Computed values

When tetragonal ordered Mg$_{0.4}$Cd$_{0.6}$Se (I-4m2) is calculated with evGW0 from r2SCAN, the least direct gap by evGW0 is 2.83 eV.